When tetragonal La-Mg-Au-Zn compound LaMgAu₂Zn [I4̄m2, #119] is calculated with DFT-r2SCAN, the L* is 83, the CIE 1976 a* coordinate is -3, the b* coordinate in CIELAB colour space is 11 and the C* (CIELAB color) is 11.

We ran DFT-r2SCAN on tetragonal Y-Pd-Sn compound YPd₁₅Sn₄ [P4/mmm, #123] and found that its R at λ = 450 nm is 59 %, its R at λ = 550 nm is 66 %, its R at λ = 633 nm is 65 % and its R at λ = 650 nm is 65 %.

We ran DFT-HSE06 on BiRh2Se2 [P21/m] and found that its calculated bandgap energy is 0.00 eV.

When Y3CoAl3Si2 [P-62m] is calculated with DFT-r2SCAN, the R at λ = 450 nm is 51 %, the R at λ = 550 nm is 51 %, the R at λ = 633 nm is 50 % and the R at λ = 650 nm is 51 %.

When tetragonal lanthanum yttrium scandium oxide La₂YScO [P4/mmm, #123] is calculated with r²SCAN+rVV10, the heat of formation is -1.27 eV atom⁻¹.

When cubic platinum indium boride Pt₆In₂B [Fm3̄m, #225] is calculated with DFT-r2SCAN, the ħω_p (intraband, unscreened) is 3.59 eV, the lowest plasmon frequency is 21.60 eV, the −ε′/ε″ (633 nm) is 0.32, the total solar absorptance of an opaque surface is 41 %, the light transmittance τ_v of a 10 nm layer is 19 % and the mean imaginary part of the interband dielectric function from 800 to 2500 nm is 24.

We ran DFT-r2SCAN on tetragonal La-Mg-Co compound La₂Mg₂Co [P4/mmm, #123] and found that its elastic shear modulus is 21.5 GPa, its Young's modulus is 55.3 GPa, its Poisson's ratio σ is 0.28, its theoretical density is 4.55 g/cm³, its K is 42.6 GPa and its elastic anisotropy (universal index) is 0.31.

When hexagonal zirconium iridium aluminum silicide Zr₃IrAl₃Si₂ [P6̄2m, #189] is calculated with DFT-r2SCAN, the DOS(E_F) (with SOC) is 0.53 per eV per atom and the cohesion energy calculated with SO coupling is 5.65 eV atom⁻¹.